First-principles data

compound  space group  functional  remark  energy of mixing from Bi2S2Te and Sb2S2Te in the R-3m structure [meV/atom]
BiSbS2Te  P2/m, no. 10  r²SCAN+D3(BJ)  doubtful: the cell and its end members may not have kept one structure  -0.056